Calculated properties

triclinic Cs2Mg(H2P2O7)2·2H2O [P-1] by DFT (r2SCAN) => electron effective mass 0.51 electron masses
tetragonal CuIn3As2Te2 [P-4m2] by GW (G0W0@HSE06) => quasiparticle weight at valence top 0.74, quasiparticle weight at conduction bottom 0.76
tetragonal Ag2FeI4 [I-42m] by hybrid DFT (HSE06) => sizes of the largest moments within atomic spheres (Fe) 3.60 μB
orthorhombic CsAg2VSe4 [Ama2] by r2SCAN+rVV10 => nearest neighbours (V–Se) 2.28 Å, nearest neighbours (Ag–Se) 2.57 Å, nearest neighbours (Cs–Se) 3.52 Å
monoclinic Ti2Ta8Ir [C2/m] by DFT (r2SCAN) => states at the Fermi level 1.10 per eV per atom
cubic Os2MnAl [Fm-3m] by DFT (r2SCAN) => theoretical band gap with spin-orbit coupling 0.00 eV
Cs2NaLiSe2 [Ibam] by r2SCAN+rVV10 => electron mass (along a) 0.50 m_e, electron mass (along c) 0.50 m_e, electron mass (along b) 3.9 m_e
Mg6GaBi [Amm2] by DFT (r2SCAN) => reflectance (450 nm) 82 %, reflectance (550 nm) 82 %, reflectance (633 nm) 81 %, reflectance (650 nm) 80 %
AgPuF5 [C2/c] by DFT (r2SCAN) => electron mass (at 9° from [10−1]) 14 m_e, electron mass (along b) 30 m_e, electron mass (at 6° from [101]) 40 m_e
monoclinic Sr2CoN2 [C2/m] by r2SCAN shifted to the HSE06 gap => refractive index at long wavelengths 2.59, electronic permittivity 6.69, refractive index at 589 nm 3.11, birefringence at long wavelengths 0.526, birefringence at 589 nm 1.048, onset of direct absorption at 1 per μm 2.08 eV
CeCrS3 [Pnma] by DFT (r2SCAN) => effective density of valence states at 300 K 3.6e+20 per cm³, distance to the next valence band of its spin 0.01 eV, distance to the valence top of the other spin 0.03 eV
orthorhombic YZr2RhPt2Zn3 [Amm2] by DFT (r2SCAN) => states at the Fermi level per eV per atom of its element (Y 4d) 0.99, states at the Fermi level per eV per atom of its element (Zr 4d) 1.29, states at the Fermi level per eV per atom of its element (Rh 4d) 0.55, states at the Fermi level per eV per atom of its element (Pt 5d) 0.19, states at the Fermi level per eV per atom of its element (Zn 3d) 0.012
SrMg2Cu2 [C2/m] by DFT (r2SCAN) => permittivity at 633 nm (ε1) -13, permittivity at 633 nm (ε2) 7.1
triclinic calcium ferrate(IV) (CaFeO3) [P-1] by r2SCAN+U => field gradient Vzz (Ca) 3.73 ×10²¹ V/m², field gradient's asymmetry (Ca) 0.61, quadrupole coupling size (Ca) 3.68 MHz, highest NQR line (Ca) 0.758 MHz
Ti2NbP2 [P4/mbm] by DFT (r2SCAN) => field gradient Vzz (Ti) 2.39 ×10²¹ V/m², field gradient's asymmetry (Ti) 0.21, quadrupole coupling size (Ti) 14.3 MHz, highest NQR line (Ti) 3.04 MHz, field gradient Vzz (Nb) -4.24 ×10²¹ V/m², field gradient's asymmetry (Nb) 0.00
triclinic BaCuF6 [P-1] by DFT (r2SCAN) => largest spin moment within a sphere 0.55 μB
monoclinic K3ScSb2Se6 [C2/m] by hybrid DFT (HSE06) => theoretical band gap 1.81 eV
tetragonal Sr2MgCu4Sn3 [P-4m2] by DFT (r2SCAN) => density 6.16 g/cm³
triclinic MnCr2Ti3(PO4)6 [P1] by r2SCAN+U => volume 12.4 Å³ per atom
YPd2As2 [P4/nmm] by DFT (r2SCAN) => nearest neighbours (Pd–As) 2.41 Å, nearest neighbours (Y–As) 3.11 Å
orthorhombic LaCrGeO5 [Pbam] by r2SCAN+U => elastic constant (C44) 55.6 GPa, elastic constant (C55) 86.1 GPa, elastic constant (C66) 94.8 GPa
monoclinic In2V3Cl8 [C2/m] by hybrid DFT (HSE06) => theoretical least direct gap 3.28 eV
C4HF3N2O [P21/c] by r2SCAN+rVV10 => formation energy -0.65 eV per atom
NaBa2CeSe4 [P2/m] by r2SCAN+rVV10 => distance to the next valence band of its spin 1.05 eV, distance to the valence top of the other spin 1.08 eV